r²SCAN+rVV10 gives the reaction La-O-H* + Ti(OMe)4 → La-O-Ti(OMe)3* + MeOH (next cycle's ligand exchange; following O-H* + LaCp3 → O-La(C5H5)2* + CpH and then O-La(C5H5)2* + H2O → O-La(C5H5)(OH)* + CpH and then O-La(C5H5)(OH)* + H2O → O-La(OH)2* + CpH; the grafted La is bonded to two O and two OH of the surface) on (101) surface of α-cristobalite SiO₂ with 4.9 Q³ silanols per nm² (lateral cell size 1.63 nm²) (remark: the starting surface has a lower form; charges from the smooth valence density) a Bader charge of the reacting H atom at the transition state of 0.64 e and a Bader charge of the reacting Ti atom at the transition state of 2.24 e.